First-principles data

amorphous InGaZnO4 of low density (5.53 g/cm³), In atom (bonded to 5 O at 2.09 to 2.24 Å), defect-free, quenched sample 2; DFT-r2SCAN (remark: such values missed their lab check, which had only other elements; a learned potential made the glass); quadrupole coupling C_Q of ¹¹⁵In: -211 MHz; field-gradient asymmetry η: 0.79